Computed values

formula, symmetry, case, theory, remark, net magnetic moment μ [μB/atom]
cubic TaCo₂Ga, Fm-3m, under biaxial strain of -1.2% in the (001) plane, v2-sregTM, -, 0.50
tetragonal CrN, I4/mmm, -, AM05, -, 0.00
B2 MnPd, Pm-3m, under biaxial strain of +1.2% in the (001) plane, TM, not the ground state, 2.22
cubic BaSrCaFeS₆, F-43m, -, r²SCAN+rVV10, -, 0.36